Simulation summary

Calculations on an O atom (neighbours Ga at 1.89 Å (which has 5 O), Ga at 2.00 Å (5 O), In at 2.18 Å (7 O), In at 2.29 Å (6 O)) in amorphous In-Ga-O with In:Ga = 1:1 (quenched, defect-free, sample ID 8) with r²SCAN ΔSCF (remark: not checked against measurements; a learned potential made the glass) yield a core-level O 1s binding-energy shift (relative to its element's mean in the defect-free film) of -0.12 eV.

Calculations on an O atom (neighbours Ga at 1.85 Å (which has 4 O), In at 2.08 Å (4 O), In at 2.16 Å (6 O)) in amorphous In-Ga-O with In:Ga = 2:1 (quenched, defect-free, sample ID 6) with LAK ΔSCF on r²SCAN geometries (remark: not checked against measurements; a learned potential made the glass) yield a core-level O 1s binding-energy shift (relative to its element's mean in the defect-free film) of 0.24 eV.